| Crystal | Space group | Method | Remark | Energy of mixing from SnGe and SnSi in the P63/mmc structure [meV/atom] |
|---|---|---|---|---|
| Sn4Si3Ge | P3m1 | PBEsol | - | 2.992 |
| Sn4SiGe3 | P3m1 | HSE06 | doubtful: it includes the strain energy of another functional's geometry | 3.429 |